LaYO3 (Cm), (010) facet
functional: DFT-r2SCAN
surface energy γ: 1.2 J m-2

CaB2O4 (P2_1/c), (010) facet
functional: DFT-r2SCAN
surface energy γ: 1.0 J m-2

Mn3SiB (P-6m2), (10-12) surface
functional: DFT-r2SCAN
surface energy γ: 1.8 J m-2

Co5AlSi2 (Immm), (112) facet
functional: DFT-r2SCAN
surface energy γ: 2.2 J m-2

GaSnSb (P6_3/mmc), (10-12) facet
functional: r²SCAN+rVV10
remark: perhaps lowered by a distortion
surface energy γ: 0.7 J m-2

Mn2IrPt (P4/mmm), (101) surface
functional: DFT-r2SCAN
surface energy γ: 2.4 J m-2

BaSO4 (P4/nmm), (211) surface
functional: r²SCAN+rVV10
surface energy γ: 0.3 J m-2

LiCrTc2O6 (R3), (10-11) surface
functional: r²SCAN+U
remark: may be polar
surface energy γ: 1.7 J m-2

CrN (F-43m), (110) surface
functional: DFT-r2SCAN
surface energy γ: 1.7 J m-2

Hf2Si (Fddd), (113) facet
functional: DFT-r2SCAN
surface energy γ: 2.5 J m-2

Zr3NbNi2 (Fd-3m), (110) facet, spin polarization neglected
functional: DFT-r2SCAN
surface energy γ: 2.0 J m-2

Ti6Ni5Ga (P-1), (20-1) facet
functional: DFT-r2SCAN
surface energy γ: 1.8 J m-2